Computed values

Within r2SCAN, Ba₂Ag₅O₆ (#123) is found to have a calculated VBM–CBM gap of 0.00 eV.